* an O vacancy with added 2 F near the interface of amorphous HfO2 on monolayer WSe2, 2.0 Å into the amorphous HfO2 from interface 1: HSE06+D3(BJ) (remark: one site in one model; the defect moves or rebonds away from this site; includes a wider rearrangement of the stack; a lower structure may be missing; not checked against measurements) binding energy (positive if bound) relative to 2 separate atoms of interstitial F 5.5 Å into the amorphous HfO2 (Fermi level at the VBM of monolayer WSe2) 3.74 eV, binding energy (positive if bound) relative to 2 separate atoms of interstitial F 5.5 Å into the amorphous HfO2 (Fermi level at mid-gap of monolayer WSe2) 3.74 eV, binding energy (positive if bound) relative to 2 separate atoms of interstitial F 5.5 Å into the amorphous HfO2 (Fermi level at the CBM of monolayer WSe2) 3.74 eV